Ba1 Cu1 Sb1 Sr1 in F-43m was studied in DFT (PBEsol), where its median optical transition energy equals 0.750 eV.

The (10-10) surface of Hf2N in P-3m1 (8.3 Å film) was studied in r2SCAN meta-GGA, where its work function equals 3.70 eV.

Cr1 Mo1 V2(110) surface in Fm-3m (8.4 Å thick layer) was studied in HSE06 hybrid DFT (remark: doubtful: it includes the strain energy of another functional's geometry), where its γ_surf equals 3.03 J/m^2.

N2 Ti1 Zn1(010) surface in Pna21 (16.2 Å thick layer) was studied in HSE06 hybrid DFT, where its electron affinity equals 2.13 eV.